Calculated properties

Calculations on fluorine-assisted abstraction H2O* + F* → HF* + OH* on Ir(211) precovered with 12.8 F per nm² (supercell area of 1.09 nm²) with harmonic transition-state theory on r²SCAN+rVV10//rev-vdW-DF2 (remark: the same calculation in rev-vdW-DF2 missed its lab check on clean surfaces' barriers; the layer rearranges into a higher form than its reference, and a lower one may exist; an adsorbed state may be short-lived) yield a log₁₀(k_−1/s⁻¹), reverse step, per site with θ = 1 for each reacting adsorbate, T = 300 °C of 8.9.

Calculations on the decomposition of surface-bound CH3CH2I to surface-bound CH2CH2I and H on Ru(0001) with 2.9 coadsorbed CH2CHCH2 per nm² (supercell area of 1.02 nm²) with harmonic transition-state theory on r²SCAN+rVV10//rev-vdW-DF2 (remark: the same calculation in rev-vdW-DF2 missed its lab check on clean surfaces' barriers; an adsorbed state may be short-lived) yield a log₁₀(k_−1/s⁻¹), reverse step, per site with θ = 1 for each reacting adsorbate, T = 300 °C of 6.9.

Calculations on the SiH3CH3* → CH3* + SiH3* step on Si-terminated tetragonal-phase MoSi2(112) at a N(CH3)2 pre-coverage of 4.0 nm⁻² (supercell area of 1.24 nm²) with harmonic transition-state theory on RPBE//rev-vdW-DF2 (remark: an adsorbed state may be short-lived; the barrier may be too low, as DFT didn't follow the whole path) yield a log₁₀(k_−1/s⁻¹), reverse step, per site with θ = 1 for each reacting adsorbate, T = 300 °C of 0.7.

Calculations on the reaction Rh(EtCp)(cod)* + O* → Rh(cyclo[CH2CH2CHCHCH2CHCHCH])(EtCp)* + OH* on Rh(100) (cod: 1,5-cyclooctadiene) with harmonic transition-state theory on rev-vdW-DF2 (remark: this method missed its lab check on barriers; a bond is so stretched that an adsorbate may be little more than its pieces; a lower path, on which other bonds change too, may exist) yield a log₁₀(k_−1/s⁻¹), reverse step, per site with θ = 1 for each reacting adsorbate, T = 300 °C of -16.5.

Calculations on the reaction MoCp(CO)2(NO)* + H* → Mo(CO)2(NO)* + CpH* on Mo(111) with harmonic transition-state theory on rev-vdW-DF2 (remark: this method missed its lab check on barriers; the saddle is only one stage's, and another may be higher; DFT didn't follow the whole path) yield a log₁₀(k_−1/s⁻¹), reverse step, per site with θ = 1 for each reacting adsorbate, T = 300 °C of 4.5.